Simulation summary

nickel selenate (NiSeO₄) (space group #63)
functional: DFT-HSE06
calculated Eg: 4.45 eV

Mg2TaPd9 (space group P4/mmm)
functional: DFT-r2SCAN
calculated Eg: 0.00 eV

Rb3SmEr2S6 (space group C2/m)
functional: DFT-HSE06
remark: 4f levels left out
calculated Eg: 3.19 eV

C₉H₅AsS₂ (space group #14)
functional: DFT-HSE06
calculated Eg: 2.26 eV

MnTiTeO₆ (space group #163)
functional: DFT-HSE06
calculated Eg: 3.08 eV

La₃Ge₂Si₄ (space group #12)
functional: DFT-r2SCAN
calculated Eg: 0.00 eV

Ba2Pt3AgIn4 (space group P-4m2)
functional: DFT-r2SCAN
calculated Eg: 0.00 eV

Fe₃Rh₃Pt₂ (space group #47)
functional: DFT-r2SCAN
calculated Eg: 0.00 eV